DFT results

clean TiN (100) facet, reaction WF6 → WF5* + F* at a full inhibitor layer of aniline (bound by aniline → C6H6N* + ½ H2; 4.5 per nm²), less one molecule per cell,, surface cell area 1.78 nm² by r2SCAN+rVV10 => d(W–F) of the reacting pair at the TS 2.91 Å, d(W–Ti) of the reacting pair at the TS 2.67 Å, d(F–Ti) of the reacting pair at the TS 2.55 Å